First-principles data

Ba6Bi2AsP (P21/c, No. 14); r²SCAN+rVV10; volume: 43.9 Å³/atom
Ta5NbIr2 (P-4m2, No. 115); r²SCAN; elastic constant (C11): 514 GPa; elastic constant (C12): 124 GPa; elastic constant (C13): 129 GPa; elastic constant (C33): 508 GPa; elastic constant (C44): 103 GPa; elastic constant (C66): 101 GPa
Ruddlesden–Popper Sr3Ti2O7 (I4/mmm, No. 139); r²SCAN; bulk modulus: 154 GPa
SrCuZn2Al (Imm2, No. 44); r²SCAN; resistivity times mean free path along worst axis: 16.1 ×10⁻¹⁶ Ω m²